{"compound": "monoclinic ZrPt2S6", "space_group": "C2/m, monoclinic", "method": "rVV10", "bulk modulus [GPa]": 42}
{"compound": "monoclinic Sc3In2Te6", "space_group": "C2/m, monoclinic", "method": "PBEsol", "bulk modulus [GPa]": 34}
{"compound": "hexagonal Y3Ni2CuAl3", "space_group": "P-62m, hexagonal", "method": "PBEsol", "bulk modulus [GPa]": 97}
{"compound": "tetragonal BaZnS2", "space_group": "P4_2/m, tetragonal", "method": "optB88-vdW", "bulk modulus [GPa]": 31}
{"compound": "monoclinic V4W5", "space_group": "C2/m, monoclinic", "method": "MACE-MPA-0 (machine-learned potential)", "bulk modulus [GPa]": 291}
{"compound": "RbKAu2S2", "space_group": "Amm2", "method": "PBEsol", "bulk modulus [GPa]": 15}
{"compound": "tetragonal Nb5W2", "space_group": "I4/mmm, tetragonal", "method": "PET-OMat-S (machine-learned potential)", "bulk modulus [GPa]": 200}
{"compound": "orthorhombic ordered Ga0.75Al0.25P0.5Sb0.5", "space_group": "Pmm2, orthorhombic", "method": "GAM", "bulk modulus [GPa]": 55}